Relaxed structures from a DFT study of Al(C2H5)3 adsorbed on Al-terminated θ-CuAl2(001) precovered with 3.3 (Cp) per nm²

They can include metastable forms and reference structures, such as a clean host or a free molecule. Learned potentials proposed many of the starting structures, and made any amorphous part.

A slab (Al81C36Cu30H45), relaxed in rev-vdW-DF2 with the first 60 atoms held:
192
Lattice="13.5152 0 0 0 13.5152 0 0 0 27.5" pbc="T T F"
Al 2.275 0.068 6
Al 5.474 0.428 6
Al 13.447 2.275 6
Al 3.131 2.635 6
Al 7.681 2.771 6
Al 10.88 3.131 6
Al 5.338 4.978 6
Al 8.537 5.338 6
Al 13.087 5.474 6
Al 2.771 5.834 6
Al 10.744 7.681 6
Al 0.428 8.041 6
Al 4.978 8.177 6
Al 8.177 8.537 6
Al 2.635 10.384 6
Al 5.834 10.744 6
Al 10.384 10.88 6
Al 0.068 11.24 6
Al 8.041 13.087 6
Al 11.24 13.447 6
Cu 0 0 7.218
Cu 9.461 1.352 7.218
Cu 5.406 2.703 7.218
Cu 1.352 4.055 7.218
Cu 10.812 5.406 7.218
Cu 6.758 6.758 7.218
Cu 2.703 8.109 7.218
Cu 12.164 9.461 7.218
Cu 8.109 10.812 7.218
Cu 4.055 12.164 7.218
Al 3.987 0.924 8.435
Al 7.186 1.284 8.435
Al 11.736 1.419 8.435
Al 1.419 1.779 8.435
Al 9.393 3.627 8.435
Al 12.591 3.987 8.435
Al 3.627 4.122 8.435
Al 6.826 4.482 8.435
Al 1.284 6.33 8.435
Al 4.482 6.69 8.435
Al 9.033 6.826 8.435
Al 12.232 7.186 8.435
Al 6.69 9.033 8.435
Al 9.889 9.393 8.435
Al 0.924 9.529 8.435
Al 4.122 9.889 8.435
Al 12.096 11.736 8.435
Al 1.779 12.096 8.435
Al 6.33 12.232 8.435
Al 9.529 12.591 8.435
Cu 0 0 9.653
Cu 9.461 1.352 9.653
Cu 5.406 2.703 9.653
Cu 1.352 4.055 9.653
Cu 10.812 5.406 9.653
Cu 6.758 6.758 9.653
Cu 2.703 8.109 9.653
Cu 12.164 9.461 9.653
Cu 8.109 10.812 9.653
Cu 4.055 12.164 9.653
Al 8.527 5.278 10.749
Al 2.309 0.073 10.802
Al 13.442 2.255 10.847
Al 7.672 2.751 10.796
Al 5.315 4.954 10.767
Al 13.101 5.439 10.819
Al 2.772 5.806 10.831
Al 0.444 8 10.778
Al 5.844 10.739 10.827
Al 10.431 10.948 10.836
Al 0.169 11.193 10.807
Al 5.47 0.44 10.947
Al 3.143 2.618 10.851
Al 10.888 3.127 10.875
Al 10.707 7.669 10.905
Al 4.985 8.21 10.855
Al 8.165 8.543 10.927
Al 2.686 10.35 10.933
Al 8.004 13.126 10.878
Al 11.27 13.491 10.949
Cu 6.744 6.723 12.033
Cu 9.476 1.429 12.126
Cu 1.373 4.022 12.114
Cu 2.732 8.051 12.148
Cu 12.226 9.38 12.1
Cu 8.131 10.826 12.138
Cu 4.088 12.171 12.065
Cu 0.045 13.458 12.138
Cu 5.366 2.688 12.181
Cu 10.806 5.362 12.153
Al 6.942 4.467 13.011
Al 4.518 6.492 12.985
Al 12.452 6.991 13.015
Al 1.557 1.691 13.076
Al 12.61 3.851 13.093
Al 8.927 6.565 13.146
Al 9.973 9.492 13.127
Al 9.554 12.625 13.102
Al 6.693 8.98 13.248
Al 12.392 11.564 13.177
Al 1.921 12.181 13.221
Al 11.764 1.362 13.334
Al 7.347 1.701 13.325
Al 4.152 9.884 13.255
Al 6.268 12.004 13.261
Al 4.099 0.833 13.444
Al 3.538 3.957 13.36
Al 1.522 6.13 13.398
Al 0.805 8.921 13.393
Al 9.569 3.659 13.55
C 8.803 7.675 14.847
C 2.08 11.059 14.948
C 10.553 12.688 14.904
C 6.223 13.073 14.994
C 11.202 0.551 15.144
C 7.21 0.745 15.139
C 7.437 8.278 15.129
C 9.765 8.837 15.086
C 11.748 11.726 15.1
C 1.13 9.864 15.189
C 3.465 10.414 15.154
C 4.867 0.247 15.287
H 8.236 0.449 15.403
H 6.637 7.583 15.424
H 10.783 8.562 15.403
H 11.483 10.719 15.443
C 3.175 4.296 15.498
C 2.408 5.547 15.529
H 4.253 11.098 15.498
H 10.518 1.294 15.561
H 2.864 6.537 15.579
H 9.02 6.862 15.57
H 0.128 10.114 15.556
H 9.215 2.55 15.73
C 9.634 3.566 15.665
H 4.248 4.273 15.724
H 9.777 12.493 15.678
H 4.08 13.095 15.674
H 1.934 11.809 15.759
H 6.445 12.355 15.819
H 11.835 3.115 15.887
C 9.02 9.78 15.924
C 12.705 12.469 15.948
C 12.398 0.285 15.959
C 2.28 3.275 15.954
C 1.106 5.228 15.979
C 3.221 9.25 16.02
C 7.692 9.454 15.951
C 6.547 1.649 16.108
H 2.535 2.227 16.089
C 11.006 3.768 16.139
H 0.294 5.941 16.123
C 1.897 8.944 16.051
C 5.224 1.363 16.187
C 1.027 3.835 16.201
C 8.854 4.604 16.344
H 7.772 4.721 16.268
H 0.112 12.045 16.342
H 13.033 1.067 16.381
H 9.458 10.643 16.421
H 0.149 3.297 16.546
H 4.013 8.7 16.535
H 6.918 10.028 16.465
H 7.055 2.454 16.641
H 1.446 8.111 16.593
H 4.512 1.895 16.819
C 11.046 4.88 16.947
H 1.611 0.319 17.074
C 9.707 5.384 17.094
H 12.188 9.755 17.267
H 11.928 5.297 17.432
H 9.478 0.668 17.461
H 9.422 6.237 17.71
C 1.575 0.432 18.173
H 10.283 11.181 18.253
H 1.208 1.452 18.377
H 11.592 1.895 18.355
C 12 9.839 18.351
Al 12.239 12.879 18.405
H 2.621 0.391 18.525
C 9.667 0.9 18.523
H 11.421 8.945 18.642
H 1.094 11.874 18.597
H 9.126 1.836 18.745
C 11.289 11.153 18.708
C 11.17 0.992 18.831
H 12.983 9.764 18.843
C 0.681 12.877 18.819
H 9.183 0.099 19.105
H 11.086 11.161 19.799
H 11.303 1.164 19.918
H 0.759 12.97 19.92

A slab (Al81C36Cu30H45), relaxed in rev-vdW-DF2 with the first 60 atoms held:
192
Lattice="13.5152 0 0 0 13.5152 0 0 0 27.5" pbc="T T F"
Al 2.275 0.068 6
Al 5.474 0.428 6
Al 13.447 2.275 6
Al 3.131 2.635 6
Al 7.681 2.771 6
Al 10.88 3.131 6
Al 5.338 4.978 6
Al 8.537 5.338 6
Al 13.087 5.474 6
Al 2.771 5.834 6
Al 10.744 7.681 6
Al 0.428 8.041 6
Al 4.978 8.177 6
Al 8.177 8.537 6
Al 2.635 10.384 6
Al 5.834 10.744 6
Al 10.384 10.88 6
Al 0.068 11.24 6
Al 8.041 13.087 6
Al 11.24 13.447 6
Cu 0 0 7.218
Cu 9.461 1.352 7.218
Cu 5.406 2.703 7.218
Cu 1.352 4.055 7.218
Cu 10.812 5.406 7.218
Cu 6.758 6.758 7.218
Cu 2.703 8.109 7.218
Cu 12.164 9.461 7.218
Cu 8.109 10.812 7.218
Cu 4.055 12.164 7.218
Al 3.987 0.924 8.435
Al 7.186 1.284 8.435
Al 11.736 1.419 8.435
Al 1.419 1.779 8.435
Al 9.393 3.627 8.435
Al 12.591 3.987 8.435
Al 3.627 4.122 8.435
Al 6.826 4.482 8.435
Al 1.284 6.33 8.435
Al 4.482 6.69 8.435
Al 9.033 6.826 8.435
Al 12.232 7.186 8.435
Al 6.69 9.033 8.435
Al 9.889 9.393 8.435
Al 0.924 9.529 8.435
Al 4.122 9.889 8.435
Al 12.096 11.736 8.435
Al 1.779 12.096 8.435
Al 6.33 12.232 8.435
Al 9.529 12.591 8.435
Cu 0 0 9.653
Cu 9.461 1.352 9.653
Cu 5.406 2.703 9.653
Cu 1.352 4.055 9.653
Cu 10.812 5.406 9.653
Cu 6.758 6.758 9.653
Cu 2.703 8.109 9.653
Cu 12.164 9.461 9.653
Cu 8.109 10.812 9.653
Cu 4.055 12.164 9.653
Al 2.3 0.072 10.799
Al 13.447 2.253 10.826
Al 7.663 2.788 10.774
Al 10.907 3.109 10.827
Al 5.333 4.976 10.769
Al 13.107 5.455 10.84
Al 2.788 5.814 10.843
Al 10.688 7.669 10.761
Al 0.436 8.001 10.76
Al 5.83 10.734 10.823
Al 0.151 11.197 10.844
Al 5.457 0.429 10.941
Al 3.133 2.62 10.857
Al 8.547 5.32 10.863
Al 4.997 8.203 10.872
Al 8.116 8.557 10.888
Al 2.681 10.34 10.945
Al 10.394 10.916 10.903
Al 7.978 13.108 10.857
Al 11.24 13.476 10.962
Cu 9.43 1.424 12.096
Cu 1.372 4.037 12.111
Cu 10.839 5.349 12.105
Cu 12.181 9.403 12.079
Cu 4.072 12.146 12.074
Cu 0.005 13.48 12.146
Cu 5.328 2.674 12.158
Cu 6.845 6.79 12.164
Cu 2.737 8.05 12.16
Cu 8.111 10.786 12.165
Al 6.825 4.473 13.017
Al 4.556 6.535 13.027
Al 12.3 7.075 13.039
Al 9.868 9.104 12.991
Al 1.521 1.713 13.069
Al 12.597 3.802 13.06
Al 12.24 11.62 13.14
Al 9.396 12.664 13.13
Al 1.882 12.203 13.208
Al 7.315 1.763 13.324
Al 9.498 3.656 13.316
Al 1.39 6.176 13.326
Al 0.765 8.949 13.323
Al 4.149 9.867 13.324
Al 6.242 11.983 13.284
Al 4.051 0.827 13.402
Al 11.678 1.353 13.36
Al 3.547 4.013 13.355
Al 9.112 6.577 13.369
Al 6.754 9.009 13.496
C 1.961 11.093 14.937
C 10.319 12.752 14.933
C 6.184 13.142 14.972
C 7.129 0.84 15.144
C 0.95 9.946 15.111
C 11.508 11.771 15.055
C 11.004 0.605 15.168
H 8.294 8.173 15.238
C 3.299 10.384 15.201
C 4.804 0.251 15.262
H 8.153 0.576 15.444
H 13.442 10.211 15.392
H 11.22 10.751 15.36
C 3.167 4.176 15.511
C 9.421 4.199 15.494
C 8.986 5.605 15.504
C 7.4 8.76 15.482
H 10.335 1.387 15.557
C 2.543 5.486 15.578
H 7.936 5.895 15.595
H 3.072 6.439 15.593
H 4.116 11.005 15.595
H 4.04 13.063 15.629
H 8.719 3.384 15.691
H 8.399 10.781 15.71
H 1.803 11.849 15.741
C 2.128 3.228 15.832
H 4.218 4.019 15.777
C 1.178 5.302 15.843
H 6.417 12.411 15.776
H 9.598 12.551 15.756
C 12.474 12.472 15.937
C 12.183 0.294 15.991
H 2.27 2.155 15.951
C 0.925 3.907 15.986
C 10.747 4.188 16.014
H 0.455 6.101 15.988
C 10.066 6.361 16.028
C 1.624 8.958 15.962
C 2.965 9.198 15.99
C 6.411 1.726 16.088
C 7.654 10.076 16.074
C 5.1 1.383 16.158
H 11.332 3.287 16.192
H 13.475 3.454 16.198
H 6 7.129 16.228
H 10.061 7.436 16.21
C 11.149 5.5 16.289
C 6.394 8.139 16.349
H 13.399 12.036 16.313
H 12.83 1.049 16.445
H 1.116 8.127 16.451
H 3.711 8.587 16.492
H 6.872 2.56 16.622
H 12.109 5.807 16.693
H 4.354 1.883 16.776
H 12.087 9.675 17.151
C 6.818 10.243 17.154
H 1.335 0.226 17.254
C 6.045 9.042 17.326
H 9.146 0.72 17.383
H 10.004 11.061 17.705
H 6.757 11.126 17.79
H 5.305 8.889 18.111
C 11.654 9.72 18.166
C 1.201 0.315 18.348
H 11.028 8.818 18.289
Al 11.872 12.744 18.336
H 11.262 1.773 18.41
C 10.868 11.02 18.395
C 9.31 0.81 18.47
H 0.8 1.325 18.539
H 0.716 11.739 18.671
H 2.214 0.285 18.788
C 10.806 0.851 18.816
H 8.764 1.71 18.802
H 12.498 9.624 18.867
C 0.276 12.73 18.897
H 8.812 13.457 18.931
H 10.406 10.985 19.402
H 10.918 0.95 19.914
H 0.276 12.789 20.003

A slab (Al81C36Cu30H45), relaxed in rev-vdW-DF2 with the first 60 atoms held:
192
Lattice="13.5152 0 0 0 13.5152 0 0 0 27.5" pbc="T T F"
Al 2.275 0.068 6
Al 5.474 0.428 6
Al 13.447 2.275 6
Al 3.131 2.635 6
Al 7.681 2.771 6
Al 10.88 3.131 6
Al 5.338 4.978 6
Al 8.537 5.338 6
Al 13.087 5.474 6
Al 2.771 5.834 6
Al 10.744 7.681 6
Al 0.428 8.041 6
Al 4.978 8.177 6
Al 8.177 8.537 6
Al 2.635 10.384 6
Al 5.834 10.744 6
Al 10.384 10.88 6
Al 0.068 11.24 6
Al 8.041 13.087 6
Al 11.24 13.447 6
Cu 0 0 7.218
Cu 9.461 1.352 7.218
Cu 5.406 2.703 7.218
Cu 1.352 4.055 7.218
Cu 10.812 5.406 7.218
Cu 6.758 6.758 7.218
Cu 2.703 8.109 7.218
Cu 12.164 9.461 7.218
Cu 8.109 10.812 7.218
Cu 4.055 12.164 7.218
Al 3.987 0.924 8.435
Al 7.186 1.284 8.435
Al 11.736 1.419 8.435
Al 1.419 1.779 8.435
Al 9.393 3.627 8.435
Al 12.591 3.987 8.435
Al 3.627 4.122 8.435
Al 6.826 4.482 8.435
Al 1.284 6.33 8.435
Al 4.482 6.69 8.435
Al 9.033 6.826 8.435
Al 12.232 7.186 8.435
Al 6.69 9.033 8.435
Al 9.889 9.393 8.435
Al 0.924 9.529 8.435
Al 4.122 9.889 8.435
Al 12.096 11.736 8.435
Al 1.779 12.096 8.435
Al 6.33 12.232 8.435
Al 9.529 12.591 8.435
Cu 0 0 9.653
Cu 9.461 1.352 9.653
Cu 5.406 2.703 9.653
Cu 1.352 4.055 9.653
Cu 10.812 5.406 9.653
Cu 6.758 6.758 9.653
Cu 2.703 8.109 9.653
Cu 12.164 9.461 9.653
Cu 8.109 10.812 9.653
Cu 4.055 12.164 9.653
Al 11.244 13.428 10.73
Al 2.302 0.076 10.806
Al 3.143 2.631 10.834
Al 7.65 2.761 10.834
Al 5.4 4.944 10.847
Al 13.107 5.51 10.751
Al 2.815 5.775 10.809
Al 10.723 7.739 10.79
Al 0.437 8.059 10.791
Al 4.994 8.193 10.833
Al 8.181 8.558 10.79
Al 5.831 10.732 10.786
Al 10.428 10.882 10.835
Al 13.391 2.277 10.902
Al 10.854 3.173 10.93
Al 8.513 5.304 10.879
Al 2.611 10.353 10.901
Al 7.966 13.129 10.874
Al 5.436 0.447 10.956
Al 0.054 11.233 10.969
Cu 10.768 5.511 12.048
Cu 4.039 12.138 12.049
Cu 9.386 1.421 12.098
Cu 1.303 4.018 12.111
Cu 6.803 6.759 12.096
Cu 2.753 8.023 12.133
Cu 8.199 10.862 12.142
Cu 0.044 13.489 12.147
Cu 5.367 2.715 12.209
Cu 12.193 9.537 12.261
Al 9.8 12.632 12.937
Al 1.622 1.69 13.008
Al 4.5 6.491 12.97
Al 9.12 7.136 13.021
Al 12.379 7.121 12.968
Al 6.694 9.082 13.039
Al 11.648 1.304 13.095
Al 6.256 12.059 13.132
Al 9.302 3.755 13.223
Al 12.616 4.351 13.221
Al 4.164 9.855 13.23
Al 1.84 11.975 13.154
Al 3.49 3.917 13.337
Al 4.089 0.821 13.415
Al 1.47 6.121 13.363
Al 0.852 8.894 13.376
Al 7.305 1.782 13.45
Al 6.625 4.612 13.5
Al 10.02 9.756 13.473
Al 12.293 12.093 13.771
C 11.761 3.653 14.908
C 2.067 10.871 14.935
C 6.144 12.987 14.912
C 11.895 2.13 14.973
C 10.261 3.874 15.098
H 7.684 5.974 15.083
H 5.474 7.426 15.15
C 3.5 10.349 15.122
C 4.788 0.15 15.236
C 7.139 0.623 15.173
C 1.226 9.606 15.236
H 8.353 11.576 15.209
H 12.867 1.74 15.294
H 10.697 10.914 15.317
H 8.176 0.306 15.364
C 3.197 4.144 15.428
C 6.723 5.543 15.421
H 12.441 7.926 15.428
H 4.242 11.097 15.428
H 1.189 0.049 15.499
H 9.958 4.856 15.49
C 2.444 5.403 15.516
H 2.912 6.386 15.498
H 3.985 12.974 15.535
Al 9.841 7.995 15.587
C 9.94 10.164 15.61
C 10.716 1.671 15.716
H 4.268 4.12 15.67
C 5.676 6.525 15.735
H 0.221 9.756 15.658
H 1.869 11.627 15.722
H 6.321 12.213 15.695
C 9.801 2.68 15.806
H 12.283 4.112 15.768
H 11.804 6.316 15.75
H 13.265 11.278 15.807
C 12.829 12.291 15.84
C 2.321 3.138 15.969
C 11.696 7.377 16.037
C 3.379 9.191 16.015
C 8.658 10.891 16.012
H 10.583 0.655 16.084
H 2.574 2.086 16.085
C 1.189 5.111 16.071
C 2.092 8.762 16.076
H 7.817 10.201 16.179
C 0.358 13.298 16.154
C 5.15 1.128 16.281
C 6.482 1.376 16.264
H 8.823 2.574 16.267
C 1.115 3.719 16.335
H 0.4 5.837 16.266
H 4.229 8.744 16.532
H 10.45 9.765 16.515
C 6.797 4.699 16.605
H 1.728 7.905 16.643
H 7.486 7.982 16.655
H 0.266 3.194 16.763
H 7.546 3.933 16.76
H 6.981 2.064 16.94
H 8.787 11.497 16.925
H 4.444 1.594 16.969
C 5.135 6.218 16.965
C 8.49 7.718 17.023
C 11.941 12.354 17.03
H 8.435 6.632 17.209
H 11.086 11.712 17.214
C 0.096 0.36 17.368
C 5.823 5.078 17.501
H 4.317 6.736 17.464
C 12.053 7.543 17.526
H 13.099 7.263 17.743
H 0.691 1.136 17.85
H 11.934 8.583 17.871
C 12.418 13.283 17.913
H 11.413 6.913 18.162
H 8.85 9.518 18.267
C 8.739 8.427 18.366
H 5.613 4.609 18.461
H 11.976 0.014 18.878
H 9.642 8.056 18.871
H 7.895 8.259 19.055

A slab (Al81C36Cu30H45), relaxed in rev-vdW-DF2 with the first 60 atoms held:
192
Lattice="13.5152 0 0 0 13.5152 0 0 0 27.5" pbc="T T F"
Al 2.275 0.068 6
Al 5.474 0.428 6
Al 13.447 2.275 6
Al 3.131 2.635 6
Al 7.681 2.771 6
Al 10.88 3.131 6
Al 5.338 4.978 6
Al 8.537 5.338 6
Al 13.087 5.474 6
Al 2.771 5.834 6
Al 10.744 7.681 6
Al 0.428 8.041 6
Al 4.978 8.177 6
Al 8.177 8.537 6
Al 2.635 10.384 6
Al 5.834 10.744 6
Al 10.384 10.88 6
Al 0.068 11.24 6
Al 8.041 13.087 6
Al 11.24 13.447 6
Cu 0 0 7.218
Cu 9.461 1.352 7.218
Cu 5.406 2.703 7.218
Cu 1.352 4.055 7.218
Cu 10.812 5.406 7.218
Cu 6.758 6.758 7.218
Cu 2.703 8.109 7.218
Cu 12.164 9.461 7.218
Cu 8.109 10.812 7.218
Cu 4.055 12.164 7.218
Al 3.987 0.924 8.435
Al 7.186 1.284 8.435
Al 11.736 1.419 8.435
Al 1.419 1.779 8.435
Al 9.393 3.627 8.435
Al 12.591 3.987 8.435
Al 3.627 4.122 8.435
Al 6.826 4.482 8.435
Al 1.284 6.33 8.435
Al 4.482 6.69 8.435
Al 9.033 6.826 8.435
Al 12.232 7.186 8.435
Al 6.69 9.033 8.435
Al 9.889 9.393 8.435
Al 0.924 9.529 8.435
Al 4.122 9.889 8.435
Al 12.096 11.736 8.435
Al 1.779 12.096 8.435
Al 6.33 12.232 8.435
Al 9.529 12.591 8.435
Cu 0 0 9.653
Cu 9.461 1.352 9.653
Cu 5.406 2.703 9.653
Cu 1.352 4.055 9.653
Cu 10.812 5.406 9.653
Cu 6.758 6.758 9.653
Cu 2.703 8.109 9.653
Cu 12.164 9.461 9.653
Cu 8.109 10.812 9.653
Cu 4.055 12.164 9.653
Al 2.296 0.061 10.803
Al 13.45 2.251 10.826
Al 7.662 2.784 10.775
Al 10.908 3.106 10.827
Al 5.332 4.976 10.768
Al 13.108 5.458 10.841
Al 2.789 5.815 10.849
Al 10.686 7.669 10.759
Al 0.438 8.003 10.762
Al 5.831 10.736 10.823
Al 0.154 11.198 10.845
Al 5.453 0.424 10.943
Al 3.13 2.614 10.855
Al 8.544 5.317 10.862
Al 4.999 8.204 10.871
Al 8.112 8.557 10.89
Al 10.396 10.916 10.9
Al 7.975 13.109 10.862
Al 2.684 10.334 10.963
Al 11.242 13.478 10.955
Cu 9.428 1.418 12.094
Cu 1.373 4.034 12.11
Cu 10.841 5.347 12.103
Cu 12.174 9.412 12.078
Cu 4.068 12.138 12.083
Cu 0.004 13.482 12.144
Cu 5.325 2.666 12.158
Cu 6.845 6.788 12.162
Cu 2.744 8.05 12.165
Cu 8.11 10.785 12.163
Al 6.807 4.47 13.02
Al 4.563 6.543 13.035
Al 12.294 7.084 13.04
Al 9.866 9.104 12.99
Al 1.519 1.713 13.073
Al 12.598 3.801 13.059
Al 9.428 12.648 13.114
Al 12.27 11.621 13.168
Al 1.883 12.24 13.244
Al 7.31 1.742 13.32
Al 9.483 3.653 13.296
Al 1.374 6.178 13.316
Al 0.763 8.973 13.3
Al 6.239 11.961 13.3
Al 4.055 0.824 13.406
Al 11.681 1.35 13.365
Al 3.55 4.019 13.351
Al 9.113 6.574 13.36
Al 4.143 9.874 13.369
Al 6.749 9.009 13.507
C 10.337 12.739 14.927
C 1.939 11.108 14.957
C 6.185 13.134 14.98
C 7.137 0.827 15.15
C 0.94 9.934 15.078
C 11.538 11.786 15.099
C 10.983 0.603 15.179
H 8.285 8.094 15.234
C 3.293 10.411 15.211
C 4.808 0.252 15.268
H 8.16 0.56 15.449
H 13.445 10.204 15.401
H 11.278 10.755 15.392
H 10.282 1.377 15.528
C 3.161 4.174 15.505
C 9.408 4.169 15.469
C 8.969 5.573 15.498
C 7.432 8.737 15.48
C 2.525 5.479 15.569
H 7.919 5.862 15.588
H 3.05 6.433 15.587
H 4.088 11.038 15.642
H 4.04 13.07 15.637
H 8.709 3.351 15.664
H 8.543 10.702 15.668
H 9.599 12.531 15.734
C 2.129 3.218 15.828
H 4.212 4.029 15.779
C 1.162 5.284 15.838
H 1.745 11.839 15.773
H 6.411 12.401 15.783
H 2.28 2.145 15.946
C 1.628 8.938 15.938
C 12.136 0.317 16.046
C 0.921 3.887 15.982
C 10.742 4.158 15.972
H 0.431 6.074 15.985
C 10.053 6.328 16.012
C 2.97 9.204 15.978
C 7.76 10.046 16.044
C 12.462 12.514 15.99
C 6.422 1.722 16.089
H 11.334 3.259 16.128
C 5.109 1.385 16.159
H 13.476 3.427 16.194
H 10.047 7.401 16.204
C 11.142 5.469 16.251
H 5.951 7.196 16.256
H 1.166 8.003 16.264
C 6.391 8.191 16.352
H 3.731 8.571 16.432
H 13.322 12.07 16.487
H 12.698 1.071 16.602
H 6.883 2.561 16.615
H 12.106 5.777 16.643
H 12.404 8.636 16.707
H 4.365 1.894 16.772
C 6.925 10.284 17.113
C 6.083 9.135 17.305
H 2.196 12.581 17.583
H 6.904 11.183 17.73
C 12.281 8.71 17.804
H 3.914 6.909 17.938
H 11.214 8.933 17.985
H 5.332 9.04 18.087
H 12.953 10.762 18.052
H 12.471 7.705 18.216
H 1.411 6.856 18.449
Al 1.676 9.413 18.353
C 13.22 9.757 18.419
H 3.861 10.831 18.383
C 2.337 12.353 18.654
C 2.872 10.927 18.867
C 3.511 6.991 18.961
C 2.085 7.559 18.975
H 1.358 12.5 19.138
H 3.016 13.127 19.052
H 3.57 5.979 19.399
H 4.209 7.626 19.529
H 13.023 9.805 19.51
H 3.075 10.781 19.947
H 1.713 7.549 20.02

A slab (Al81C36Cu30H45), relaxed in rev-vdW-DF2 with the first 60 atoms held:
192
Lattice="13.5152 0 0 0 13.5152 0 0 0 27.5" pbc="T T F"
Al 2.275 0.068 6
Al 5.474 0.428 6
Al 13.447 2.275 6
Al 3.131 2.635 6
Al 7.681 2.771 6
Al 10.88 3.131 6
Al 5.338 4.978 6
Al 8.537 5.338 6
Al 13.087 5.474 6
Al 2.771 5.834 6
Al 10.744 7.681 6
Al 0.428 8.041 6
Al 4.978 8.177 6
Al 8.177 8.537 6
Al 2.635 10.384 6
Al 5.834 10.744 6
Al 10.384 10.88 6
Al 0.068 11.24 6
Al 8.041 13.087 6
Al 11.24 13.447 6
Cu 0 0 7.218
Cu 9.461 1.352 7.218
Cu 5.406 2.703 7.218
Cu 1.352 4.055 7.218
Cu 10.812 5.406 7.218
Cu 6.758 6.758 7.218
Cu 2.703 8.109 7.218
Cu 12.164 9.461 7.218
Cu 8.109 10.812 7.218
Cu 4.055 12.164 7.218
Al 3.987 0.924 8.435
Al 7.186 1.284 8.435
Al 11.736 1.42 8.435
Al 1.42 1.779 8.435
Al 9.393 3.627 8.435
Al 12.592 3.987 8.435
Al 3.627 4.122 8.435
Al 6.826 4.482 8.435
Al 1.284 6.33 8.435
Al 4.482 6.69 8.435
Al 9.033 6.826 8.435
Al 12.232 7.186 8.435
Al 6.69 9.033 8.435
Al 9.888 9.393 8.435
Al 0.924 9.529 8.435
Al 4.122 9.888 8.435
Al 12.096 11.736 8.435
Al 1.779 12.096 8.435
Al 6.33 12.232 8.435
Al 9.529 12.592 8.435
Cu 0 0 9.653
Cu 9.461 1.352 9.653
Cu 5.406 2.703 9.653
Cu 1.352 4.055 9.653
Cu 10.812 5.406 9.653
Cu 6.758 6.758 9.653
Cu 2.703 8.109 9.653
Cu 12.164 9.461 9.653
Cu 8.109 10.812 9.653
Cu 4.055 12.164 9.653
Al 0.419 7.973 10.729
Al 2.312 0.105 10.79
Al 13.447 2.251 10.826
Al 7.669 2.794 10.767
Al 10.909 3.107 10.823
Al 5.336 4.973 10.764
Al 13.099 5.438 10.846
Al 2.797 5.807 10.837
Al 10.696 7.667 10.774
Al 5.01 8.185 10.834
Al 5.842 10.736 10.794
Al 0.115 11.197 10.837
Al 3.139 2.635 10.851
Al 8.552 5.322 10.864
Al 8.136 8.551 10.871
Al 2.643 10.344 10.877
Al 10.388 10.916 10.913
Al 7.972 13.11 10.851
Al 5.455 0.428 10.952
Al 11.242 13.473 10.963
Cu 9.434 1.423 12.09
Cu 1.367 4.031 12.101
Cu 10.838 5.348 12.11
Cu 12.177 9.409 12.098
Cu 4.066 12.136 12.08
Cu 5.33 2.679 12.153
Cu 6.847 6.793 12.171
Cu 2.745 8.055 12.161
Cu 8.1 10.776 12.171
Cu 0.013 13.475 12.161
Al 6.841 4.463 13.002
Al 4.552 6.489 13.001
Al 12.303 7.08 13.04
Al 9.854 9.097 12.994
Al 1.838 11.993 13.041
Al 1.522 1.718 13.066
Al 12.595 3.793 13.062
Al 4.325 9.802 13.073
Al 9.383 12.661 13.114
Al 12.208 11.638 13.151
Al 7.31 1.744 13.306
Al 9.499 3.647 13.309
Al 1.369 6.178 13.277
Al 0.788 8.985 13.262
Al 6.233 11.962 13.304
Al 4.034 0.834 13.39
Al 11.68 1.345 13.366
Al 3.527 3.99 13.364
Al 9.108 6.567 13.383
Al 6.839 8.97 13.556
C 10.277 12.758 14.925
C 6.163 13.139 14.979
C 7.117 0.837 15.13
C 1.816 11.141 15.096
C 11.465 11.778 15.075
C 4.784 0.269 15.247
C 10.96 0.611 15.162
C 0.821 10.068 15.256
H 13.263 10.214 15.347
H 8.135 0.566 15.44
H 8.347 8.217 15.388
H 11.159 10.76 15.372
H 1.573 12.16 15.434
H 10.28 1.399 15.52
C 3.129 4.182 15.517
C 9.405 4.183 15.492
C 8.99 5.596 15.5
C 3.076 10.543 15.478
C 2.472 5.477 15.571
H 7.943 5.894 15.589
H 2.99 6.434 15.576
C 7.39 8.721 15.566
H 4.023 11.069 15.579
H 4.016 13.098 15.633
H 8.686 3.377 15.666
C 1.495 8.915 15.71
H 9.545 12.562 15.74
C 2.113 3.212 15.845
H 4.182 4.054 15.788
C 1.113 5.261 15.843
C 2.876 9.205 15.811
H 6.385 12.434 15.807
H 8.181 10.822 15.867
C 12.105 0.304 16.033
H 2.28 2.144 15.971
C 0.894 3.863 15.993
C 10.716 4.146 16.046
H 0.357 6.032 15.964
H 1.012 7.981 15.989
C 12.391 12.481 16
C 5.09 1.407 16.136
C 6.403 1.738 16.066
C 10.071 6.329 16.061
H 3.663 8.516 16.104
H 11.283 3.236 16.23
H 13.453 3.389 16.205
H 6.071 6.973 16.19
H 10.081 7.403 16.249
C 7.463 10.056 16.16
C 11.129 5.45 16.346
C 6.36 8.015 16.333
H 13.285 12.04 16.437
H 12.735 1.06 16.511
H 6.87 2.571 16.597
H 4.35 1.92 16.75
H 12.081 5.735 16.784
C 6.504 10.154 17.143
H 11.929 9.707 17.238
H 1.234 0.195 17.342
C 5.832 8.888 17.257
H 9.124 0.903 17.364
H 9.851 11.145 17.705
H 6.296 11.033 17.755
H 5.037 8.668 17.968
C 11.445 9.762 18.23
H 10.787 8.878 18.316
C 1.095 0.275 18.436
C 10.687 11.083 18.426
Al 11.739 12.778 18.387
C 9.249 0.958 18.458
H 11.244 1.827 18.495
H 0.719 1.293 18.633
H 0.557 11.71 18.75
H 8.733 1.874 18.793
H 8.692 0.103 18.875
H 2.104 0.216 18.881
C 10.729 0.92 18.862
H 12.248 9.638 18.973
C 0.138 12.71 18.971
H 10.189 11.064 19.416
H 10.804 0.99 19.966
H 0.127 12.768 20.076
